[r²SCAN] Ga₁₁Ca₃ (Immm): unscreened plasma energy of free electrons = 5.26 eV, least unscreened plasma energy over polarisations = 4.37 eV, lowest plasmon = 13.41 eV, plasmonic quality −ε1/ε2 at 633 nm = 0.20, sunlight absorbed by an opaque piece = 31 %, daylight through a 10 nm film = 15 %
[r2SCAN+U+rVV10] SnVF2 (C2/m): mean Bader charge (Sn) = 0.06 e, mean Bader charge (V) = 1.60 e, mean Bader charge (F) = -0.83 e
[r2SCAN+rVV10] C2H2AgClN2S2 (P212121): nearest neighbours (N–H) = 1.03 Å, nearest neighbours (C–H) = 1.08 Å, nearest neighbours (C–N) = 1.29 Å, nearest neighbours (C–S) = 1.69 Å, nearest neighbours (H–Cl) = 2.19 Å, nearest neighbours (Ag–S) = 2.51 Å
[r²SCAN] Ir₃Mo₂Mg (P4/mmm): mean Bader charge (Mg) = 1.59 e, mean Bader charge (Mo) = 0.94 e, mean Bader charge (Ir) = -1.16 e
[r2SCAN+rVV10] Au₂RaF₁₂ (P4̄m2): mean Bader basin volume (Ra) = 27.9 Å³, mean Bader basin volume (Au) = 11.4 Å³, mean Bader basin volume (F) = 15.1 Å³
[r²SCAN] Ba4O3F2 (C2/m): elastic constant (C11) = 81.8 GPa, elastic constant (C12) = 33.4 GPa, elastic constant (C13) = 42.4 GPa, elastic constant (C22) = 94.1 GPa, elastic constant (C23) = 33.6 GPa, elastic constant (C33) = 82.7 GPa
[r2SCAN+rVV10] PuBe₂RbCl₈ (R3̄): sizes of spin moments (with spin-orbit coupling, Pu) = 4.56 μB, net spin moment (with spin-orbit coupling) = 4.86 μB per formula unit
[r²SCAN] MgPd5Cu2 (I4/mmm): reflectance (450 nm) = 54 %, reflectance (550 nm) = 60 %, reflectance (633 nm) = 64 %, reflectance (650 nm) = 65 %
[r²SCAN] AlZn₃Cu₄La₂ (P4̄m2): reflectance (450 nm) = 59 %, reflectance (550 nm) = 62 %, reflectance (633 nm) = 70 %, reflectance (650 nm) = 70 %
[r2SCAN+rVV10] MnBaP₂Se₈ (P3̄): states at the Fermi level = 0.082 per eV per atom
[r²SCAN] CdSrOS (P6₃mc): mean electron mass = 0.28 m_e
[r²SCAN] NbO(AsO4) (Pnma): gap slope with pressure = 28.2 meV/GPa, calculated gap slope with log volume = -3.44 eV, calculated least direct gap slope with log volume = -3.37 eV, hydrostatic bulk modulus = 122 GPa
[r²SCAN] Ca3(SeO3)2Cl2 (C2): mean Bader basin volume (Ca) = 12.4 Å³, mean Bader basin volume (Se) = 15.3 Å³, mean Bader basin volume (Cl) = 31.2 Å³, mean Bader basin volume (O) = 14.6 Å³
[r²SCAN] NiCoHf₂ (Amm2): log moment slope with log volume = 4.06, hydrostatic bulk modulus = 155 GPa
[r²SCAN] Cu₃Pt₂Sc₄ (P3̄m1): electrons per atom (filled shells, Sc 3d) = 1.9, band centre from the Fermi level (filled shells, Sc 3d) = -2.39 eV, electrons per atom (filled shells, Pt 5d) = 9.0, band centre from the Fermi level (filled shells, Pt 5d) = -4.04 eV, electrons per atom (filled shells, Cu 3d) = 9.7, band centre from the Fermi level (filled shells, Cu 3d) = -3.03 eV
[r²SCAN] ordered Ba₀.₁₂₅Sr₀.₆₂₅Ca₀.₂₅ (Pbam): energy of formation = 0.0 eV/atom